DFT results

Calculations on AuRh2Mg8 (space group C2/m, No. 12) with PBEsol yield a lowest optical phonon at the zone centre (negative if imaginary) of 52.37 cm⁻¹.
Calculations on Rh3YP (space group I4mm, No. 107) with PET-OMAD-S (machine-learned potential) yield a lowest optical phonon at the zone centre (negative if imaginary) of 114.2 cm⁻¹.
Calculations on Mn2ScYCSi2 (space group Cm, No. 8) with PET-OMat-S (machine-learned potential) yield a lowest optical phonon at the zone centre (negative if imaginary) of 166.5 cm⁻¹.
Calculations on AlNi2Ti2 (space group P4/mbm, No. 127) with SevenNet-l3i5 (machine-learned potential) yield a lowest optical phonon at the zone centre (negative if imaginary) of 104.6 cm⁻¹.
With SevenNet-l3i5 (machine-learned potential), we obtain for Al2NiTa (space group P4/mmm, No. 123) a lowest optical phonon at the zone centre (negative if imaginary) of 93.41 cm⁻¹.
With PET-MAD-S 1.6 (machine-learned potential), we obtain for BeBaPH (space group P3m1, No. 156) a lowest optical phonon at the zone centre (negative if imaginary) of 172.6 cm⁻¹.
Calculations on Sn2AuPdLa (space group P21/m, No. 11) with PBEsol yield a lowest optical phonon at the zone centre (negative if imaginary) of 30.00 cm⁻¹.
Calculations on NiFeTi4 (space group P4/mmm, No. 123) with PET-OMat-S (machine-learned potential) yield a lowest optical phonon at the zone centre (negative if imaginary) of 100.1 cm⁻¹.
With PBEsol, we obtain for AlGa3P2Sb2 (space group P3m1, No. 156) a lowest optical phonon at the zone centre (negative if imaginary) of 39.45 cm⁻¹.
Calculations on PdBaGe (space group P213, No. 198) with PBEsol yield a lowest optical phonon at the zone centre (negative if imaginary) of 51.95 cm⁻¹.
With PBEsol, we obtain for PtFeTi2 (space group P4/mmm, No. 123) a lowest optical phonon at the zone centre (negative if imaginary) of 92.25 cm⁻¹.
Calculations on ZnIr2Sn2 (space group P-3m1) with PET-MAD-S 1.6 (machine-learned potential) yield a lowest optical phonon at the zone centre (negative if imaginary) of 76.33 cm⁻¹.